Crystal	System	Method	Remark	Potential energy (relative to the slab at rest and the projectile far away) [eV]
fluorinated monoclinic HfO2(-111), with 18.3 F per nm²	one impact of a neutral 25 eV F atom, incident along the normal, aimed at a point 0.1 Å from the highest Hf atom, on a line that passes 0.54 Å from F 1.8 Å above the top and 0.10 Å from Hf at the top, slab at 0 K, at the moment of the greatest force on the projectile	r²SCAN+rVV10 on r²SCAN geometries	not checked against measurements; one trajectory, not a mean	10.56
rearranged NH2/NH-functionalized a-Si3N4 surface	one impact of a neutral 50 eV Ar atom, θ = 75°, impact parameters 0.93 Å to H at 0.8 Å below the top and 1.55 Å to N at 1.4 Å below the top, T = 0 K, snapshot at maximum force on the projectile	r2SCAN	not checked against measurements; one trajectory, not a mean; a learned potential made the glass	5.48
Si(100)-(2×1), with one H on each dimer atom	one impact of a neutral 25 eV He atom, incident along the normal, aimed at a point 0.1 Å from the highest Si atom, on a line that passes 0.58 Å from H 1.4 Å above the top and 0.10 Å from Si at the top, slab at 0 K, at the moment of the greatest force on the projectile	RPBE on r²SCAN geometries	not checked against measurements; one trajectory, not a mean	12.86